DFT results

[Ga(H2PO4)(OH)(H2O)4]⁺ dissolved in water, octahedral, singlet, ligand bound by 1 phosphoryl O, protonated at phosphoryl O ×2; ligand, in any protonation state: phosphate
functional: ωB97M-V/SMD//B3LYP-D4 with no outer waters
Wiberg bond order from Ga to the ligand's phosphoryl O: 0.48
Wiberg bond index (WBI) between Ga and the hydroxo ligand: 0.67
minimum gallium–water Wiberg bond index: 0.34
maximum gallium–water bond order (Wiberg): 0.37